Calculated properties

low quartz (silica), C interstitial, in its lowest form at each charge; r2SCAN meta-GGA (remark: not checked against measurements); relaxation volume in charge state 0 19.0 Å^3; formation energy sensitivity to equibiaxial tensile strain in the (001) plane for the defect with charge 0, ∂E$_{form}$/∂ε -81 meV/%; minimum ∂E$_{form}$/∂ε over orientations, uniaxial tension along [100] with lateral relaxation, charge state 0 -65 meV/%; strain derivative of the defect formation energy for uniaxial stress along [100] (tensile strain positive), charge state 0, maximum over defect orientations -12 meV/%
germanium-I, Hf interstitial, in the lowest form on its migration path; r2SCAN meta-GGA (remark: this method missed its lab check); charge-state +2 relaxation volume, Fermi level pinned to the valence band edge 24.2 Å^3; ΔV$_{rel}$ (q = +2, E$_{F}$ = E$_{C}$) 39.1 Å^3
alpha-gallium nitride, complex of P replacing N and a H interstitial, in its lowest form at each charge; r2SCAN meta-GGA (remark: not checked against measurements); charge-state +1 relaxation volume, Fermi level pinned to the valence band edge 20.7 Å^3; ΔV$_{rel}$ (q = +1, E$_{F}$ = E$_{C}$) 26.4 Å^3; dE_f/dε_∥ ((001) biaxial strain, tension positive, charge state +1, E$_{F}$ = E$_{VBM}$) -379 meV/%; rate of change of the formation energy with uniaxial-stress tensile strain along [100], q = +1, Fermi energy at the valence band edge, lowest value over orientations -130 meV/%; upper limit over orientations of the formation energy vs. tensile strain slope, uniaxial stress along [100], charge +1, Fermi energy at the valence band edge -127 meV/%
CuAl2 in I4/mcm, interstitial S; r2SCAN meta-GGA; relaxation volume in a 192-site supercell 25.5 Å^3; distance from the point-defect atom to the closest aluminum atom 2.28 Å
InGaZnO4 in P2/m, interstitial N, with its cations ordered, in its lowest form at each charge; r2SCAN meta-GGA (remark: not checked against measurements); charge-state +2 relaxation volume, Fermi level pinned to the valence band edge 17.7 Å^3; ΔV$_{rel}$ (q = +2, E$_{F}$ = E$_{C}$) 24.0 Å^3
HfSiO4 in I41/amd, vacancy of Hf, in its lowest form at each charge; DD-r²SCAN (remark: not checked against measurements); charge-state -2 relaxation volume, Fermi level pinned to the valence band edge 6.6 Å^3; ΔV$_{rel}$ (q = -2, E$_{F}$ = E$_{C}$) -1.2 Å^3; dE_f/dε_∥ ((001) biaxial strain, tension positive, charge state -2, E$_{F}$ = E$_{VBM}$) -76 meV/%; rate of change of the formation energy with uniaxial-stress tensile strain along [100], q = -2, Fermi energy at the valence band edge, lowest value over orientations -99 meV/%; upper limit over orientations of the formation energy vs. tensile strain slope, uniaxial stress along [100], charge -2, Fermi energy at the valence band edge 27 meV/%
monoclinic hafnium oxide, K interstitial, in the lowest form on its migration path; HSE06 hybrid DFT (remark: a rival form or path lies close; not checked against measurements); charge-state +1 relaxation volume, Fermi level pinned to the valence band edge 14.0 Å^3; ΔV$_{rel}$ (q = +1, E$_{F}$ = E$_{C}$) 14.1 Å^3
bcc niobium, Co-vacancy complex, in the lowest form on its migration path; RPBE (remark: the same calculation in PBEsol missed its lab check); relaxation volume -16.3 Å^3
Al3Nb in I4/mmm, Nb vacancy, D022 structure; r2SCAN meta-GGA; relaxation volume in a 256-site supercell -2.7 Å^3; shortest vacancy–Al distance 2.59 Å
c-boron arsenide, B vacancy, in its lowest form at each charge; DD-r²SCAN (remark: not checked against measurements); charge-state -2 relaxation volume, Fermi level pinned to the valence band edge -1.5 Å^3; ΔV$_{rel}$ (q = -2, E$_{F}$ = E$_{C}$) 0.6 Å^3; minimum dE_f/dε over defect orientations for biaxial tensile strain in the (001) plane, q = -2, E$_{F}$ at the VBM -2 meV/%; biaxial strain coefficient of the defect formation energy ((001) plane, tensile positive), highest value over all orientations, charge state -2, Fermi energy at the valence-band edge 67 meV/%; rate of change of the formation energy with uniaxial-stress tensile strain along [110], q = -2, Fermi energy at the valence band edge, lowest value over orientations -24 meV/%; upper limit over orientations of the formation energy vs. tensile strain slope, uniaxial stress along [110], charge -2, Fermi energy at the valence band edge 90 meV/%
α-alumina, Au replacing Al, in its lowest form at each charge; HSE06 hybrid DFT (remark: not checked against measurements); charge-state -1 relaxation volume, Fermi level pinned to the valence band edge 13.6 Å^3; ΔV$_{rel}$ (q = -1, E$_{F}$ = E$_{C}$) 5.4 Å^3
Ru (ruthenium) in P6$_{3}$/mmc, O interstitial; r2SCAN meta-GGA; relaxation volume in a 216-site supercell 11.6 Å^3; distance from the point-defect atom to the closest ruthenium atom 1.88 Å; Bader charge on the O point-defect atom -0.98 e
α-calcium fluoride, Na interstitial, in the lowest form on its migration path; HSE06 hybrid DFT (remark: not checked against measurements); charge-state +1 relaxation volume, Fermi level pinned to the valence band edge 9.1 Å^3; ΔV$_{rel}$ (q = +1, E$_{F}$ = E$_{C}$) 21.3 Å^3
diamond cubic silicon, Bi–vacancy pair (E center), in the lowest form on its migration path; r2SCAN meta-GGA (remark: this method missed its lab check); charge-state -1 relaxation volume, Fermi level pinned to the valence band edge -1.1 Å^3; ΔV$_{rel}$ (q = -1, E$_{F}$ = E$_{C}$) 1.7 Å^3
beta-Si3N4 in P63/m, C on N's site next to interstitial O, in its lowest form at each charge; HSE06 hybrid DFT (remark: not checked against measurements); relaxation volume in charge state 0 5.0 Å^3
rutile SnO2 in P42/mnm, Ga on Sn's site next to interstitial H, in its lowest form at each charge; HSEsol (remark: not checked against measurements); relaxation volume in charge state 0 -2.5 Å^3; formation energy sensitivity to equibiaxial tensile strain in the (001) plane for the defect with charge 0, ∂E$_{form}$/∂ε 4 meV/%; minimum ∂E$_{form}$/∂ε over orientations, uniaxial tension along [100] with lateral relaxation, charge state 0 -24 meV/%; strain derivative of the defect formation energy for uniaxial stress along [100] (tensile strain positive), charge state 0, maximum over defect orientations 26 meV/%